We ran r²SCAN+U on VZnCuO4 (#74) and found that its calculated electronic band gap is 0.64 eV.
When BiGaO4 (Cmmm) is calculated with HSE06, the cell volume per atom is 11.6 Å³/atom.
We ran r2SCAN on the (001) facet of ReSrO4 (#88) (remark: on (001), next to O and Re) and found that its r2SCAN dissociative adsorption energy of H2 (adjacent fragments) is 0.64 eV.
When the (010) facet of NiMg (#63) (sites: 2) is calculated with RPA, on RPBE's structures, the ΔE_H* (RPA) is -0.46 eV, the CO adsorption energy (RPA) is -1.18 eV and the RPA relative adsorption energy E_ad(H) − E_ad(CO) is 0.72 eV.
We ran r2SCAN on CuNi2Fe (#123) and found that its bulk modulus K is 195 GPa.
We ran r²SCAN+rVV10 on WRe3ON7H4 (P3m1) and found that its mass density is 9.87 g/cm3, its energy relative to the most stable decomposition products is 26 meV per atom and its cohesive energy (E_coh) is 5.32 eV per atom.
When ReNbO6 (#2) is calculated with r²SCAN+rVV10, the bulk modulus K is 68 GPa.
When ZnSi2O5 (P2/c) is calculated with r²SCAN+rVV10, the mass density is 2.92 g/cm3, the energy relative to the most stable decomposition products is 51 meV per atom and the cohesive energy (E_coh) is 5.86 eV per atom.
When the (010) facet of Sn3Ag5Sr2 (#72) is calculated with r2SCAN, the WF is 3.88 eV.
We ran HSE06 on CaMg2N2 (P-3m1) and found that its cell volume per atom is 13.0 Å³/atom.
When TaScMn2O6 (#146) is calculated with r²SCAN+U, the shear modulus μ is 59 GPa and the Young's modulus E is 158 GPa.
When Ni12GeSb3 (#123) is calculated with r2SCAN, the formation energy is -0.11 eV per atom.
When the (230) surface of NaLiMgSiTe4 (Pc) is calculated with r²SCAN+rVV10, the E_surf is 0.38 J m⁻².
We ran r²SCAN+rVV10 on the (01-18) facet of ReN2H (#160) (remark: may be polar) and found that its E_surf is 2.01 J m⁻².
We ran r2SCAN on the (001) facet of AgPd9Ir4Cr8Mg2 (#123) and found that its r2SCAN E_ads(CO2, molecular) is -0.85 eV.
We ran r2SCAN on AlLi2HO2 (#164) and found that its formation energy is -2.14 eV per atom.